Sn2CGe in P-6m2, No. 187 was studied in rev-vdW-DF2, where its crystal density equals 6.285 g/cc, its mean nearest-neighbour (NN) spacing equals 2.501 Å, its unit-cell parameter a equals 4.547 Å, its lattice parameter c equals 4.753 Å and its avg. NN distance at the Sn site (3 neighbors) equals 2.542 Å.
InTe in Fm-3m (-2.4% biaxial strain in the (001) plane) was studied in PBEsol, where its crystal density equals 7.084 g/cc, its mean nearest-neighbour (NN) spacing equals 3.007 Å, its minimum distance from In to its nearest neighbors equals 3.007 Å, its longest In–neighbour distance in the first coordination sphere equals 3.143 Å and its lattice strain perpendicular to the (001) planes equals 2.031 %. When unstrained InTe (I4/mcm) is measured, the density is 6.29 g/cm³ (298 K).
LuS2 in P4/nmm, No. 129 was studied in PBEsol, where its crystal density equals 7.327 g/cc, its mean nearest-neighbour (NN) spacing equals 2.720 Å, its unit-cell parameter a equals 3.748 Å, its lattice parameter c equals 7.716 Å and its avg. NN distance at the Lu site (9 neighbors) equals 2.782 Å.
Within PBEsol, Ag2SrAs2 in P4/nmm, No. 129 is found to have a crystal density of 7.003 g/cc, a mean nearest-neighbour (NN) spacing of 2.743 Å, a unit-cell parameter a of 4.380 Å, a lattice parameter c of 11.20 Å and an average Ag-site bond length (first coordination sphere) of 2.658 Å.
AuAg2Cl3 in P-3m1, No. 164 was studied in PBEsol, where its crystal density equals 7.109 g/cc, its mean nearest-neighbour (NN) spacing equals 2.723 Å, its unit-cell parameter a equals 3.911 Å, its lattice parameter c equals 9.150 Å and its avg. NN distance at the Cl site (6 neighbors) equals 2.725 Å.
Al2InN3 in Cm, No. 8 was studied in PBE, where its crystal density equals 4.760 g/cc, its mean nearest-neighbour (NN) spacing equals 1.945 Å, its unit-cell parameter a equals 12.06 Å, its length of lattice vector b equals 3.255 Å, its lattice parameter c equals 7.745 Å and its β angle of the conventional unit cell equals 104.5 °.
Within PBE, Nb2RuN3 in I4/mmm, No. 139 is found to have a crystal density of 8.512 g/cc, a mean nearest-neighbour (NN) spacing of 2.112 Å, a unit-cell parameter a of 3.122 Å, a lattice parameter c of 13.17 Å and an avg. NN distance at the Ru site (6 neighbors) of 2.210 Å.
Within PBE+D3(BJ), mercuric sulfide (HgS) in P63/mmc, No. 194 is found to have a crystal density of 9.130 g/cc, a mean nearest-neighbour (NN) spacing of 2.768 Å, a unit-cell parameter a of 3.839 Å, a lattice parameter c of 6.630 Å and a shortest Hg nearest-neighbor distance of 2.768 Å. In experiments on HgS (phase not stated), the density is 7.73 g/cm³.
Within PBE, Ta in Fm-3m is found to have a crystal density of 15.95 g/cc, a mean nearest-neighbour (NN) spacing of 2.987 Å, a unit-cell parameter a of 4.224 Å and an avg. NN distance at the Ta site (12 neighbors) of 2.987 Å. In experiments on Ta (bcc, Im-3m), the density is 16.69 g/cm³ (293 K).
Ga6PAs5 in P3m1 was studied in PBEsol, where its crystal density equals 5.128 g/cc, its mean nearest-neighbour (NN) spacing equals 2.425 Å, its unit-cell parameter a equals 3.978 Å, its lattice parameter c equals 19.47 Å and its avg. NN distance at the Ga site (4 neighbors) equals 2.435 Å.
Within PBEsol, CoRuCu in P3m1 is found to have a crystal density of 10.38 g/cc, a mean nearest-neighbour (NN) spacing of 2.489 Å, a unit-cell parameter a of 2.579 Å, a lattice parameter c of 6.210 Å and an avg. NN distance at the Ru site (12 neighbors) of 2.572 Å.
FeCrLa2O6 in Fm-3m, No. 225 was studied in PBE (remark: not the ground state), where its crystal density equals 6.629 g/cc, its mean nearest-neighbour (NN) spacing equals 2.109 Å, its unit-cell parameter a equals 7.844 Å and its avg. NN distance at the Cr site (6 neighbors) equals 1.937 Å.
CoCu2MgO4 in Pm, No. 6 was studied in PBEsol, where its crystal density equals 5.058 g/cc, its mean nearest-neighbour (NN) spacing equals 1.908 Å, its unit-cell parameter a equals 5.481 Å, its length of lattice vector b equals 3.214 Å, its lattice parameter c equals 10.23 Å and its β angle of the conventional unit cell equals 92.76 °.
PtSbSe3 in C2/m, No. 12 was studied in rev-vdW-DF2, where its crystal density equals 7.984 g/cc, its mean nearest-neighbour (NN) spacing equals 2.645 Å, its unit-cell parameter a equals 6.523 Å, its length of lattice vector b equals 3.764 Å, its lattice parameter c equals 18.88 Å and its β angle of the conventional unit cell equals 96.49 °.
SnCdSSe in P4/mmm, No. 123 was studied in PBE, where its crystal density equals 5.857 g/cc, its mean nearest-neighbour (NN) spacing equals 2.878 Å, its unit-cell parameter a equals 4.070 Å, its lattice parameter c equals 5.856 Å and its avg. NN distance at the Cd site (6 neighbors) equals 2.895 Å.
IrPd2PtSi4 in Pm, No. 6 was studied in PBE, where its crystal density equals 9.889 g/cc, its mean nearest-neighbour (NN) spacing equals 2.424 Å, its unit-cell parameter a equals 5.563 Å, its length of lattice vector b equals 3.541 Å, its lattice parameter c equals 6.074 Å and its β angle of the conventional unit cell equals 90.25 °.
Within PBEsol, SnCdSeTe in P4/mmm is found to have a crystal density of 6.796 g/cc, a mean nearest-neighbour (NN) spacing of 2.927 Å, a unit-cell parameter a of 4.274 Å, a lattice parameter c of 5.855 Å and an avg. NN distance at the Cd site (6 neighbors) of 2.991 Å.
TaWSe3Te in P3m1, No. 156 was studied in PBE+D3(BJ), where its crystal density equals 9.352 g/cc, its mean nearest-neighbour (NN) spacing equals 2.598 Å, its unit-cell parameter a equals 3.407 Å, its lattice parameter c equals 12.88 Å and its avg. NN distance at the Ta site (6 neighbors) equals 2.591 Å.
Within PBEsol, ordered Sc0.6Al0.4N in R-3m, No. 166 is found to have a crystal density of 4.279 g/cc, a mean nearest-neighbour (NN) spacing of 2.138 Å, a unit-cell parameter a of 3.060 Å, a lattice parameter c of 37.15 Å and an avg. NN distance at the Al site (6 neighbors) of 2.096 Å.
Within PBEsol, 211 MAX phase AlNb2C is found to have a crystal density of 6.530 g/cc, a mean nearest-neighbour (NN) spacing of 2.339 Å, a unit-cell parameter a of 3.089 Å, a lattice parameter c of 13.83 Å and an avg. NN distance at the Nb site (3 neighbors) of 2.168 Å. In experiments on AlNb2C (P63/mmc), the density is 6.34 g/cm³ (polycrystal) and a = 3.1, c = 13.8 Å (MAX phase).
R-niobium(V) oxide was studied in PBEsol, where its crystal density equals 4.548 g/cc, its mean nearest-neighbour (NN) spacing equals 1.861 Å, its unit-cell parameter a equals 12.87 Å, its length of lattice vector b equals 3.818 Å, its lattice parameter c equals 3.949 Å and its β angle of the conventional unit cell equals 90.65 °. In the lab, Nb2O5 (monoclinic) shows a density of 4.6 g/cm³.
Nb2Ta2HfGe5 in R3m, No. 160 was studied in r2SCAN, where its crystal density equals 9.873 g/cc, its mean nearest-neighbour (NN) spacing equals 2.615 Å, its unit-cell parameter a equals 3.729 Å, its lattice parameter c equals 45.64 Å and its avg. NN distance at the Ge site (6 neighbors) equals 2.637 Å.
PbGe3O8 in Cmmm was studied in PBE, where its crystal density equals 7.018 g/cc, its mean nearest-neighbour (NN) spacing equals 1.939 Å, its unit-cell parameter a equals 6.469 Å, its length of lattice vector b equals 6.631 Å, its lattice parameter c equals 6.102 Å and its avg. NN distance at the Ge site (6 neighbors) equals 1.943 Å.
BeCd3O4 in Cm was studied in PBE, where its crystal density equals 6.061 g/cc, its mean nearest-neighbour (NN) spacing equals 1.932 Å, its unit-cell parameter a equals 12.42 Å, its length of lattice vector b equals 3.412 Å, its lattice parameter c equals 5.916 Å and its β angle of the conventional unit cell equals 116.3 °.
Within PBE+D3(BJ), gallium(II) selenide (GaSe) in P63/mmc, No. 194 (wurtzite starting geometry) is found to have a crystal density of 5.029 g/cc, a mean nearest-neighbour (NN) spacing of 2.641 Å, a unit-cell parameter a of 4.575 Å, a lattice parameter c of 5.418 Å and a shortest Ga nearest-neighbor distance of 2.641 Å. As measured, GaSe (hexagonal, P63/mmc) has a density of 5.03 g/cm³.
PdPtGeSi in Cc, No. 9 was studied in PBEsol, where its crystal density equals 10.87 g/cc, its mean nearest-neighbour (NN) spacing equals 2.459 Å, its unit-cell parameter a equals 7.107 Å, its length of lattice vector b equals 11.42 Å, its lattice parameter c equals 7.021 Å and its β angle of the conventional unit cell equals 120.4 °.
iridium monosilicide (IrSi) in P213, No. 198 was studied in PBE, where its crystal density equals 13.49 g/cc, its mean nearest-neighbour (NN) spacing equals 2.482 Å, its unit-cell parameter a equals 4.770 Å and its avg. NN distance at the Ir site (13 neighbors) equals 2.748 Å. In experiments on IrSi (Pnma), the density is 13.065 g/cm³ (X-ray).
NbVO4 in Cmmm, No. 65 was studied in PBEsol, where its crystal density equals 5.347 g/cc, its mean nearest-neighbour (NN) spacing equals 1.969 Å, its unit-cell parameter a equals 6.568 Å, its length of lattice vector b equals 6.662 Å, its lattice parameter c equals 2.950 Å and its shortest V nearest-neighbor distance equals 1.959 Å.
Within PBEsol, Tl2Te5 in I4/m is found to have a crystal density of 7.399 g/cc, a mean nearest-neighbour (NN) spacing of 2.924 Å, a unit-cell parameter a of 7.965 Å, a lattice parameter c of 7.406 Å and an avg. NN distance at the Tl site (4 neighbors) of 2.908 Å.
Within PBEsol, NaTlO in P4/nmm, No. 129 is found to have a crystal density of 6.697 g/cc, a mean nearest-neighbour (NN) spacing of 2.326 Å, a unit-cell parameter a of 5.229 Å, a lattice parameter c of 4.414 Å and an avg. NN distance at the Tl site (4 neighbors) of 2.629 Å.
Within r²SCAN+rVV10, NbSi2C3 in P3m1, No. 156 is found to have a crystal density of 4.704 g/cc, a mean nearest-neighbour (NN) spacing of 1.851 Å, a unit-cell parameter a of 2.868 Å, a lattice parameter c of 9.172 Å and an average Nb-site bond length (first coordination sphere) of 2.232 Å.
Within r2SCAN, HgAg2SiTe4 in I-42m, No. 121 is found to have a crystal density of 6.278 g/cc, a mean nearest-neighbour (NN) spacing of 2.643 Å, a unit-cell parameter a of 6.324 Å, a lattice parameter c of 12.63 Å and an avg. NN distance at the Ag site (4 neighbors) of 2.767 Å.